{"compound": "SrH4N2", "space_group": "I41/amd", "system": "(110) surface, 7.7 Å film", "method": "LDA", "remark": "doubtful: it includes the strain energy of another functional's geometry", "specific surface energy [J m-2]": 0.47}
{"compound": "orthorhombic yttrium nickelate perovskite", "system": "(100)-oriented surface, 8.2 Å film", "method": "PBEsol", "remark": "doubtful", "specific surface energy [J m-2]": 1.37}
{"compound": "Cu2HgSiSSe3", "space_group": "Cm", "system": "(010) surface, 12.0 Å film", "method": "SevenNet-l3i5 (machine-learned potential)", "specific surface energy [J m-2]": 0.35}
{"compound": "SrCuBi", "space_group": "P63/mmc", "system": "(11-20) surface, 4.6 Å film", "method": "LDA", "remark": "doubtful: it includes the strain energy of another functional's geometry", "specific surface energy [J m-2]": 0.82}
{"compound": "Ag4CuS2", "space_group": "R-3m", "system": "(0001) surface, 14.2 Å film", "method": "PET-OMat-S (machine-learned potential)", "specific surface energy [J m-2]": 0.10}
{"compound": "orthorhombic YNbIr2Sb2", "space_group": "Pmn2_1, no. 31", "system": "(010)-oriented surface, 9.0 Å film", "method": "LDA", "remark": "doubtful: it includes the strain energy of another functional's geometry", "specific surface energy [J m-2]": 1.53}
{"compound": "Sc3Mo4", "space_group": "I4/mmm", "system": "(100) surface, 7.9 Å film", "method": "BEEF-vdW", "remark": "doubtful: it includes the strain energy of another functional's geometry", "specific surface energy [J m-2]": 2.16}
{"compound": "cubic Cs2RbFeF6", "space_group": "Fm-3m, no. 225", "system": "(110)-oriented surface, 6.5 Å film", "method": "PBEsol+SOC", "remark": "doubtful: it includes the strain energy of another functional's geometry", "specific surface energy [J m-2]": 0.25}
{"compound": "hexagonal YAgSn", "space_group": "P6_3mc, no. 186", "system": "(10-10)-oriented surface, 12.1 Å film", "method": "PBEsol", "specific surface energy [J m-2]": 1.45}
{"compound": "rhombohedral Ga2Al2BAs5", "space_group": "R3m, no. 160", "system": "(11-20)-oriented surface, 7.8 Å film", "method": "r2SCAN", "specific surface energy [J m-2]": 0.65}
{"compound": "orthorhombic CaVO3", "space_group": "Pnma, no. 62", "system": "(100)-oriented surface, 10.6 Å film", "method": "HSE06", "remark": "doubtful: it includes the strain energy of another functional's geometry", "specific surface energy [J m-2]": -0.01}
{"compound": "rhombohedral TaW2Mo2", "space_group": "R-3m, no. 166", "system": "(0001)-oriented surface, 13.7 Å film", "method": "HSE06", "remark": "doubtful: it includes the strain energy of another functional's geometry", "specific surface energy [J m-2]": 3.41}
{"compound": "tetragonal ScCr2Ga4", "space_group": "I4/mmm, no. 139", "system": "(101)-oriented surface, 11.8 Å film", "method": "SOGGA", "remark": "doubtful: it includes the strain energy of another functional's geometry", "specific surface energy [J m-2]": 1.83}
{"compound": "monoclinic RuOsTe4", "space_group": "P2/m, no. 10", "system": "(110)-oriented surface, 12.8 Å film", "method": "r2SCAN", "specific surface energy [J m-2]": 0.83}
{"compound": "cubic RuRh3", "space_group": "Pm-3m, no. 221", "system": "(311)-oriented surface, 9.1 Å film", "method": "mBEEF", "remark": "doubtful: it includes the strain energy of another functional's geometry", "specific surface energy [J m-2]": 2.63}
{"compound": "tetragonal CoNi3", "space_group": "P4/mmm, no. 123", "system": "(110)-oriented surface, 5.2 Å film", "method": "MEAM (force field)", "specific surface energy [J m-2]": 1.95}